crystal & symmetry & case & theory & remark & result \\
\hline
vacant O site in amorphous In–Zn oxide (In:Zn = 5:1) & - & site average & r2SCAN & a learned potential made the glass; not checked against measurements; the RPA puts such levels lower in energy; some of its traps are shallow in r2SCAN, and may ionise in a larger cell; leaves out sites that trap nothing; at some sites another trap is over 1 eV lower & transition level ε(2+/0) measured down from the CBM -0.76 eV \\
self-trapped holes (a peroxide at charge +2) in amorphous InGaZnO4 (cooled at 3 K/ps) & - & on atoms within a few Å of an O site at the top of the valence band, originally bonded to Ga at 1.86 Å, Zn at 2.01 Å, Ga at 2.08 Å, Zn at 2.16 Å & HSE06 & a learned potential made the glass; not checked against measurements, and a related check on crystals missed; a single hole may be bound too weakly; one site in one model; includes a lasting rearrangement of the glass & transition level ε(2+/+) measured down from the CBM 1.19 eV; transition level ε(2+/+) measured from the VBM 1.37 eV \\
an interstitial O2 molecule in amorphous Ga-Zn oxide (Ga:Zn = 5:1) & - & at a site beside a void where it rests at charge 0 as a triplet O2 molecule, with O bonded to no metal, and O bonded to no metal & r2SCAN & a learned potential made the glass; not checked against measurements, and a related check on crystals missed; one site in one model & transition level ε(0/2-) measured down from the CBM 0.62 eV; transition level ε(0/-) measured down from the CBM 0.59 eV; transition level ε(-/2-) measured down from the CBM 0.64 eV \\
trigonal Te & P3121 & substitutional Sb (Sb_Te) & HSE06 + a hydrogenic model with r²SCAN's band mass & an unsure finite-size correction; spin-orbit coupling matters here, and is left out; this method missed its lab check & transition level ε(0/-) measured down from the CBM 0.61 eV \\
monoclinic HfO2 & - & Ta replacing Hf (Ta_Hf) & DD-RSH-CAM & spin-orbit coupling matters here, and is left out; less sure for a partly filled d or f shell; a charge may not be stable; this method missed its lab check & transition level ε(-/3-) measured down from the CBM 0.06 eV \\
substitutional Co on the B site (Co_B) in freestanding monolayer h-BN & - & - & HSE06 & the conduction band edge is a weakly bound state; such values missed their lab check & transition level ε(+/0) measured down from the CBM 6.08 eV; transition level ε(0/-) measured down from the CBM 2.52 eV \\
3R-MoS2 & - & Cl replacing S (Cl_S), substitutional site 3a, coordination number 3 with Mo ligands, mean bond length at the site 2.40 Å & HSE06 & a charge may not be stable; this method missed its lab check & transition level ε(0/-) measured down from the CBM 0.01 eV \\
alpha-GeSe & - & Ti replacing Ge (Ti_Ge) & HSE06 & less sure for a partly filled d or f shell; a charge may not be stable; this method missed its lab check & transition level ε(0/2-) measured down from the CBM 0.01 eV \\
ordered Ge0.25Si0.75 & P-4m2 & Ta replacing Ge (Ta_Ge), ordered alloy & DD-RSH-CAM & spin-orbit coupling matters here, and is left out; less sure for a partly filled d or f shell; this method missed its lab check & transition level ε(0/-) measured down from the CBM 0.26 eV \\
O_i defect in amorphous In-Ga oxide, cation ratio In:Ga = 3:1 & - & at a site where it rests at charge 0 as a peroxide ion, with O bonded to In at 2.16 Å, In at 2.25 Å, In at 2.45 Å, and O bonded to Ga at 2.01 Å, In at 2.10 Å & r2SCAN & a learned potential made the glass; not checked against measurements, and a related check on crystals missed; a single hole may be bound too weakly; one site in one model; a lower form of another sort isn't counted & transition level ε(-/2-) measured down from the CBM 1.15 eV; transition level ε(-/2-) measured from the VBM 0.12 eV \\
oxygen interstitial defect in amorphous In-Ga-Zn oxide of metal composition In:Ga:Zn = 1:4:1 & - & site hosting a peroxo group at defect charge 0, one O having Ga neighbors at 1.92 and 1.95 Å, its partner Ga at 2.03 Å and Zn at 2.06 Å & DD-PBE0 & a learned potential made the glass; not checked against measurements, and a related check on crystals missed; one site in one model; includes a lasting rearrangement of the glass & transition level ε(0/2-) measured down from the CBM 1.69 eV \\
hexagonal La2O3 & P-3m1 & vanadium replacing La & DD-RSH-CAM & less sure for a partly filled d or f shell; r2SCAN misplaces the host's 4f levels; a charge may not be stable; the host's gap may be too wide; this method missed its lab check & transition level ε(3-/4-) measured down from the CBM 0.23 eV \\
Cl on O's site in amorphous In-Ga-Zn oxide (In:Ga:Zn = 10:1:1) & - & at an O site originally bonded to In at 2.01 Å, In at 2.12 Å, In at 2.14 Å & r2SCAN & a learned potential made the glass; not checked against measurements; one site in one model; one of its charges may have a lower form; includes a lasting rearrangement of the glass; in a larger cell the conduction band may take its electrons & transition level ε(+/-) measured down from the CBM -1.08 eV \\
oxygen interstitial defect in amorphous In-Ga-Zn oxide of metal composition In:Ga:Zn = 2:1:2 & - & where the defect of charge 0 is a peroxide species, each O coordinated to Zn and In, the first at 2.00 and 2.14 Å, the second at 1.93 and 2.27 Å, respectively & r2SCAN & a learned potential made the glass; not checked against measurements, and a related check on crystals missed; a single hole may be bound too weakly; one site in one model; includes a lasting rearrangement of the glass & transition level ε(-/2-) measured down from the CBM 0.54 eV; transition level ε(-/2-) measured from the VBM 0.67 eV \\
an O vacancy in amorphous In-Ta oxide (In:Ta = 5:1) & - & mean over sites & HSE06 (relaxed in HSE06) & a learned potential made the glass; not checked against measurements; the RPA puts such levels lower in energy; single trapped electrons weren't searched, and may be lower in hybrids; some of its traps are shallow in r2SCAN, and may ionise in a larger cell; at some sites another trap is over 1 eV lower & transition level ε(2+/0) measured down from the CBM -0.33 eV; trap depth below E_C of the (+2/0) level, after any downhill migration hop in each charge state -0.36 eV \\
interstitial O in amorphous In-Ga-Zn oxide (In:Ga:Zn = 3:1:1) & - & at a site where it rests at charge 0 as a peroxide ion, with O bonded to Zn at 1.97 Å, Ga at 2.04 Å, and O bonded to In at 2.09 Å, In at 2.19 Å & HISS & a learned potential made the glass; not checked against measurements, and a related check on crystals missed; one site in one model; includes a lasting rearrangement of the glass & transition level ε(0/2-) measured down from the CBM 0.84 eV \\
oxygen interstitial defect in amorphous In-Ga-Zn oxide of metal composition In:Ga:Zn = 1:2:1 & - & at a site where it rests at charge 0 as a peroxide ion, with O bonded to Ga at 1.93 Å, Zn at 1.99 Å, and O bonded to Ga at 1.84 Å & HSE06 (relaxed in HSE06) & a learned potential made the glass; not checked against measurements, and a related check on crystals missed; one site in one model & transition level ε(0/-) measured down from the CBM 0.84 eV; transition level ε(-/2-) measured down from the CBM 1.54 eV; transition level ε(0/2-) measured from the VBM 1.73 eV; transition level ε(0/-) measured from the VBM 2.08 eV; transition level ε(-/2-) measured from the VBM 1.38 eV \\
interstitial O in amorphous Ga-Zn oxide (Ga:Zn = 2:1) & - & at a site where it rests at charge 0 as a peroxide ion, with O bonded to Ga at 1.90 Å, and O bonded to Zn at 2.05 Å, Zn at 2.08 Å, Ga at 2.19 Å & r2SCAN & a learned potential made the glass; not checked against measurements, and a related check on crystals missed; a single hole may be bound too weakly; one site in one model; includes a lasting rearrangement of the glass & transition level ε(0/-) measured down from the CBM 1.01 eV; transition level ε(-/2-) measured down from the CBM 1.07 eV; transition level ε(0/-) measured from the VBM 0.93 eV; transition level ε(-/2-) measured from the VBM 0.86 eV \\
F on O's site in amorphous In-Ga-Zn oxide (In:Ga:Zn = 5:1:6) & - & at an O site originally bonded to Ga at 1.87 Å, Zn at 2.02 Å, Zn at 2.10 Å, Zn at 2.14 Å & HSE06 & a learned potential made the glass; not checked against measurements; one site in one model; one of its charges may have a lower form; may include the glass's own relaxation; includes a lasting rearrangement of the glass & transition level ε(+/-) measured down from the CBM -0.83 eV \\
H_i defect in amorphous In-Hf oxide, cation ratio In:Hf = 5:1 & - & sample-averaged & r2SCAN & a learned potential made the glass; not checked against measurements; the RPA puts such levels lower in energy; some of its traps are shallow in r2SCAN, and may ionise in a larger cell & E_CBM − ε(+1/-1), each charge state in its own ground-state site -0.76 eV \\
Se atom at an interstitial site inside a suspended 2H-WSe2 monolayer & - & - & HSE06 & the same atoms are lower as another defect; such values missed their lab check & transition level ε(0/-) measured down from the CBM 0.24 eV \\
interstitial O in amorphous In-Ga-Zn oxide (In:Ga:Zn = 2:1:1) & - & at a site where it rests at charge 0 as a peroxide ion, with O bonded to Ga at 2.05 Å, In at 2.49 Å, In at 2.60 Å, and O bonded to In at 2.15 Å, In at 2.21 Å & DD-PBE0 & a learned potential made the glass; not checked against measurements, and a related check on crystals missed; a single hole may be bound too weakly; one site in one model; includes a lasting rearrangement of the glass; a lower form of another sort isn't counted & transition level ε(0/-) measured down from the CBM 0.35 eV; transition level ε(0/-) measured from the VBM 2.80 eV \\
an O vacancy holding one H in amorphous In-Si oxide (In:Si = 14:1) & - & mean over sites & r2SCAN & a learned potential made the glass; not checked against measurements; the RPA puts such levels lower in energy; some of its traps are shallow in r2SCAN, and may ionise in a larger cell; leaves out sites that trap nothing; at some sites another trap is over 1 eV lower & transition level ε(+/-) measured down from the CBM -1.28 eV; trap depth below E_C of the (+1/-1) level, after any downhill migration hop in each charge state -1.49 eV \\